Computed values

Calculations on TlAlPAs (I4₁md) with r2SCAN meta-GGA yield an average DOS within approximately ±0.2 eV of the Fermi level of 0.362 states/eV per atom.